First-principles data

ZrTi5S8 (space group Cmmm), -1.5% uniaxial strain along [001]
functional: GFN1-xTB (tight binding)
calculated bandgap: 0.0 eV

NiAuAgSn₂ (space group P3m1)
functional: RPA@r²SCAN
remark: doubtful: it includes the strain energy of another functional's geometry
formation energy: 0.0 eV/atom

Sn₆TeSe (space group Pmm2), +0.8% biaxial strain in the (010) plane
functional: PBEsol
remark: doubtful
average DOS within approximately ±0.4 eV of the Fermi level: 0.414 states/eV per atom
E_strain: 1.122 meV per atom

TiPt5P (space group P4/mmm), +2% biaxial strain in the (001) plane
functional: PBEsol
cell volume per atom: 15 Å³ per atom